Compound & Space group & System & Method & Remark & Result \\
\hline
SrPdGe3 & I4mm & Cd substituting for Pd, 1 in 5 & r²SCAN+SOC & doubtful: it includes the strain energy of another functional's geometry & ΔE_sub 1.6 eV \\
Mg2Sc2Au2AgZn & P-4m2 & neutral Au vacancy (site 2 of 2), 32-atom cell, from the pure elements & PET-MAD-S 1.6 (machine-learned potential) & - & formation energy E_f 2.1 eV \\
PdNiGe2 & P21/m & (010) surface, 7.0 Å film & r2SCAN meta-GGA & - & work function Φ 4.6 eV \\
potassium manganese fluoride & P21/m & (100) surface plane, t_film = 8.8 Å & HSE06 hybrid DFT & not the ground state & largest on-site spin moment 4.446 μ_B \\
ordered Hf0.2Zr0.8Co & P4/mmm & Zr-site Sc (site 1 of 2), 1/16 substitution & DFT (PBEsol) & - & ΔE_sub -0.2 eV \\
BaSr2FeO5 & Immm & - & r2SCAN meta-GGA & - & volume 15 Å³/atom \\
Sr3Al2SnO9 & P-3m1 & - & r²SCAN+D3(BJ) & doubtful: the average over energy may be far from the value at the Fermi level itself, and can even change the other way & mean density of states in a window of roughly ±0.4 eV centred on E_F 0.574 states/eV per atom \\
ordered Sr0.5Ca0.5I2 & P2/m & I-site Te (next to 1 Ca and 2 Sr), 1/16 substitution & DFT-LDA & - & ΔE_sub 3.0 eV \\
Sr2Ag2In & P4/mbm & (100) surface, 8.1 Å film & DFT-LDA & doubtful & mean density of states in a window of roughly ±0.2 eV centred on E_F 0.596 states/eV per atom \\
ordered In0.5Ga0.5S0.5Te0.5 & P-3m1 & two-dimensional crystal, N = 2 layers & MACE-MPA-0+D3(BJ) (machine-learned potential) & - & energy of cleavage 0.4 J m-2 \\
Al13Ge2P10Sb5 & C2 & far pair & HISS & doubtful: it includes the strain energy of another functional's geometry & pair association energy (negative favors association) -0.247 eV \\
aluminum thiophosphate & C2/m & two-dimensional crystal, N = 2 layers & HLE16 & - & calculated VBM–CBM gap 2.6 eV \\
WIrO6 & Fm-3m & W-site Mo, 1/4 substitution & DFT (PBEsol) & doubtful: the cells may be in different spin or electronic states, so their differences needn't come from the stated change & ΔE_sub 0.7 eV \\
TaSi2 & P3212 & Pd substituting for Si, 1 in 18 & HSE06 hybrid DFT & doubtful: it includes the strain energy of another functional's geometry & ΔE_sub 0.8 eV \\
Y2Pt6P & C2/m & - & WC & - & mean density of states in a window of roughly ±0.4 eV centred on E_F 0.382 states/eV per atom \\
ordered Ba3Hf0.5Zr1.5O7 & Amm2 & - & DFT (PBEsol) & - & E_mix (ref. Ba3Hf2O7 and Ba3Zr2O7, both I4/mmm) 0.091 meV atom⁻¹ \\
NaBiHf2O6 & C2/m & Nb substituting for Hf, 1 in 6 & HISS & doubtful: differences from other cells or methods may come from unequal k-meshes, smearings or other settings & largest on-site spin moment 0.465 μ_B \\
Cu6Zn & R-3 & (10-11) surface plane, t_film = 8.5 Å & r2SCAN meta-GGA & - & mean nearest-neighbor separation 2.452 Å; separation of the film's two opposite outermost atomic planes 7.576 Å; shortest nearest-neighbor distance 2.396 Å \\
WMo2CrN4 & P-6m2 & (11-20) surface plane, t_film = 7.0 Å & BEEF-vdW & - & mean density of states in a window of roughly ±0.2 eV centred on E_F 0.541 states/eV per atom \\
ordered BiSbSe1.5Te1.5 & - & neutral Bi-on-Te antisite (3-fold site) in a sheet, supercell of 20 atoms & r2SCAN meta-GGA & doubtful & ionisation energy 5.0 eV \\
orthorhombic copper germanium selenide & Imm2 & Cu-site Zn, dopant: Zn, 25% & DFT (PBEsol) & - & mean density of states in a window of roughly ±0.4 eV centred on E_F 0.167 states/eV per atom \\
Hf2ZrSnSe8 & P3m1 & S substituting for Se (site 2 of 8), 1 in 24 & HSE06+D3(BJ) & doubtful: it includes the strain energy of another functional's geometry & ΔE_sub -0.4 eV \\
Ti2IrAl3 & P63/mmc & Ir-site Ag, 1/6 substitution & HISS & doubtful & total spin moment per cell 16.39 μ_B \\
As3Se4 & C2/m & - & r²SCAN+D3(BJ) & - & crystallographic density D_x 5.450 g/cm^3; mean nearest-neighbor separation 2.540 Å; average bond length from Se to its 3 closest atoms 2.663 Å \\
Nb4AuSiC2 & P-6m2 & neutral Si vacancy, 32-atom cell & AM05 & - & mean density of states in a window of roughly ±0.4 eV centred on E_F 0.493 states/eV per atom \\
BaZnTiSe4 & P4/nbm & (100) surface plane, t_film = 16.3 Å & HSE06 hybrid DFT & - & mean nearest-neighbor separation 2.541 Å; separation of the film's two opposite outermost atomic planes 15.14 Å; shortest nearest-neighbor distance 2.378 Å \\
CaMgCu & P4/nmm & neutral vacancy on the Ca sublattice, 48-atom host supercell, chemical potentials taken from the elemental phases & optB88-vdW & doubtful: it includes the strain energy of another functional's geometry & formation energy E_f 1.9 eV \\
LuVO3 & Pnma & - & CHGNet 0.3.0 (machine-learned potential) & - & volume 11 Å³/atom \\
ordered In0.375Al0.625P & R3m & Al-site Ti (site 4 of 5), 1/20 substitution & r2SCAN meta-GGA & - & lattice constant a 3.990 Å; cell parameter along the c axis 78.26 Å; average distance from the impurity site to the 4 nearest atoms 2.452 Å; lattice volume change on a per-atom basis 0.350 % \\
V2CdBr6 & C2/m & sheet, 2 layers & DFT-LDA & not the ground state & energy of cleavage 0.2 J m-2 \\
PdNi4Cu4 & I4/mmm & (001) surface plane, t_film = 3.5 Å & HSEsol & - & calculated VBM–CBM gap 0.0 eV \\
lithium indium diphosphate & P21 & neutral Li self-interstitial, 44-atom host supercell, chemical potentials taken from the elemental phases & MACE-MPA-0 (machine-learned potential) & - & formation energy E_f -2.5 eV \\